monoclinic Al2InP3 [Cc, No. 9], (010) facet, 5.9 Å film by HISS -> computed bandgap 1.55 eV
D022 Al3V, vanadium-site Re, 1 in 9 by r2SCAN -> energy of substitution 0.55 eV